Simulation summary

compound; case; theory; remark; result
β-Si3N4(0001) with 6.0 NH2 and 6.0 NH per nm²; "reaction N-SiCl3* + N2H4 → N-SiCl2(NHNH2)* + HCl (co-reactant's ligand exchange; following N-H* + SiCl4 → N-SiCl3* + HCl; the grafted Si is bonded to one NH of the surface), 1.50 nm² cell"; HSE06-D3(BJ)//r2SCAN+rVV10; not checked against measurements; "adsorption energy prior to reaction, negative for binding -0.63 eV; energy of the separated products relative to the separated reactants, at the best site found 0.21 eV"
amorphous Ga2O3; "O atom (bonded to 3 Ga; 2.70 Å from the defect) at an O vacancy holding one H (charge -1; as H on metal; the missing O was bonded to 3 Ga; nearest metals Ga at 1.1 Å, Ga at 1.6 Å, Ga at 2.5 Å, Ga at 3.1 Å and Ga at 3.4 Å)"; HSE06 on r2SCAN geometries; "such values missed their lab check; a learned potential made the glass; metals trap two of the electrons, and in HSE06 such forms are almost never as stable as charge +1"; ¹⁷O NMR quadrupolar coupling parameter C_Q 5.95 MHz
dissociative ionization of gas-phase ZrO2 by electron impact to give ZrO⁺ + O + 2e⁻; -; PBE0-D3(BJ)//ωB97X-D3(BJ); not checked against measurements; 0 K thermochemical limit for the reaction 13.09 eV
dissociative electron attachment to gas-phase Te(SiH3)2 forming SiH3⁻ and Te(SiH3); -; PBE0-D3(BJ)//ωB97X-D3(BJ); not checked against measurements; 0 K thermochemical limit for the reaction 1.36 eV